Calculated properties

Within DFT (PBEsol), Ba<sub>4</sub>BiI<sub>5</sub> in No. 71 is found to have a volume per atom of 47.1 Å3/atom.